Calculated properties

r2SCAN+rVV10 gives a slab model of the orthorhombic Pca21 Hf0.5Zr0.5O2 (011) surface (free-standing, 8 cation layers) (polar axis c, Hf and Zr in alternate planes, at -1.5% biaxial strain, with 1 × (OH⁻ added on the positive face and H⁺ added on the negative face) per 36 Å² cell) (remark: not checked against measurements) an average cation Bader charge in cation layer 1 (counted from the positive polar surface) of 2.62 e, an average cation Bader charge in cation layer 2 (counted from the positive polar surface) of 2.64 e, an average cation Bader charge in cation layer 3 (counted from the positive polar surface) of 2.66 e, an average cation Bader charge in cation layer 4 (counted from the positive polar surface) of 2.66 e, an average cation Bader charge in cation layer 5 (counted from the positive polar surface) of 2.67 e and an average cation Bader charge in cation layer 6 (counted from the positive polar surface) of 2.67 e.
r2SCAN+rVV10 predicts that a slab model of the orthorhombic Pca21 ZrO2 (110) surface (free-standing, 8 cation layers) (polar axis: c, adsorbed H2O: 1 per face, cell area: 37 Å²) (remark: not checked against measurements) has an average cation Bader charge in cation layer 1 from the surface (averaged over both surfaces) of 2.66 e, an average cation Bader charge in cation layer 2 from the surface (averaged over both surfaces) of 2.68 e, an average cation Bader charge in cation layer 3 from the surface (averaged over both surfaces) of 2.68 e and an average cation Bader charge in cation layer 4 from the surface (averaged over both surfaces) of 2.68 e.
r2SCAN+rVV10 predicts that a free-standing (110) film of 6 cation layers cut from tetragonal (P42/nmc) HfO2 (indexed on a 3.6 × 3.6 × 5.2 Å cell, at -1.5% biaxial strain, bare) (remark: not checked against measurements; it may have no barrier to the lower form; only metastable) has an average cation Bader charge in cation layer 1 from the surface (averaged over both surfaces) of 2.59 e, an average cation Bader charge in cation layer 2 from the surface (averaged over both surfaces) of 2.66 e and an average cation Bader charge in cation layer 3 from the surface (averaged over both surfaces) of 2.66 e.